{"compound": "Wulff shape of cubic (Fm-3m) ZrO2", "system": "bare, built from the faces (100), (110), (111)", "method": "r2SCAN+rVV10", "remark": "not checked against measurements; rests on films that keep their phase only while their symmetry is held", "area share of the (111) faces [%]": 100, "area share of the (100) faces [%]": 0.0, "area share of the (110) faces [%]": 0.0}